At the PBEsol level, the neutral vanadium self-interstitial in VKS₂O₈ (No. 148) (supercell size: 36 atoms) shows a cell spin magnetic moment of 11 μB and a maximum local spin moment of 2.235 μB.
According to r²SCAN+rVV10, a neutral Ga vacancy (site 2 of 4) in In4Ga4Se7Te (P1) (32-atom cell) has a cell spin magnetic moment of 0.996 μB and a maximum local spin moment of 0.125 μB.
At the LDA level, a neutral arsenic vacancy (site 2 of 6) in Al₂Ga₃BAs₆ (No. 156) (supercell size: 48 atoms) (remark: doubtful: the moment doesn't fit the electron count, so bands are partly filled on this k-mesh) shows a cell spin magnetic moment of 0.778 μB and a maximum local spin moment of 0.042 μB.
At the PBEsol level, potassium replacing scandium in monoclinic wolframite NbScO₄ (1/8 substitution) shows a cell spin magnetic moment of 2 μB and a maximum local spin moment of 0.433 μB.
According to HSE03, F substituting for O (site 4 of 8) in NbWV2O8 (Cm) (1 in 24) has a cell spin magnetic moment of 16 μB and a maximum local spin moment of 2.039 μB.
According to r²SCAN+rVV10, a neutral tungsten vacancy (site 3 of 3) in W₂Se₃Te (No. 187) (supercell size: 36 atoms) (remark: doubtful: the moment doesn't fit the electron count, so bands are partly filled on this k-mesh) has a cell spin magnetic moment of 1.278 μB and a maximum local spin moment of 0.135 μB.
According to LDA, Ni substituting for Cu in Cu2TlAlSe4 (I-42m) (1 in 8) (remark: doubtful: the moment doesn't fit the electron count, so bands are partly filled on this k-mesh) has a cell spin magnetic moment of 1.288 μB and a maximum local spin moment of 0.878 μB.
At the PBEsol level, a neutral F vacancy in InMnVF6 (P312) (27-atom cell) shows a cell spin magnetic moment of 22 μB and a maximum local spin moment of 4.316 μB.
At the r2SCAN level, P substituting for O in anatase TiO2 (I41/amd) (1 in 20) shows a cell spin magnetic moment of 1 μB and a maximum local spin moment of 0.445 μB.
At the PBEsol+SOC level, carbon replacing oxygen (site 1 of 4) in ZnBa₂O₃ (No. 15) (1/12 substitution) shows a cell spin magnetic moment of 2.005 μB, a maximum local spin moment of 0.709 μB and a largest orbital moment magnitude on any atom of 0.006 μB.
According to PBEsol, lead replacing boron in Mg₃BN₃ (No. 123) (1/8 substitution) (remark: doubtful) has a cell spin magnetic moment of 0.333 μB and a maximum local spin moment of 0.118 μB.
At the LDA level, a neutral O vacancy (4-fold site) in LiO2 (P21/c) (24-atom cell) shows a cell spin magnetic moment of 1.917 μB and a maximum local spin moment of 0.381 μB.